Computed values

Crystal  Space group  lab value  Theory  Remark  Result
La2ScInN  P4/mmm, no. 123  -  PBEsol  doubtful: the cell and its end members may not have kept one structure  ΔH_mix relative to Sc3InN (Pm-3m) and La3InN (Pm-3m) 86.75 meV per atom
AlN  R3m  AlN (wurtzite, P63mc): band gap = 6.1 eV (0 K)  PBE0+SOC  -  computed energy gap 5.83 eV